Crystal & Space group & Functional & Theoretical minimum direct band gap [eV] \\
\hline
Rb3K3OS2 & Fmm2 & DD-RSH-CAM & 3.552 \\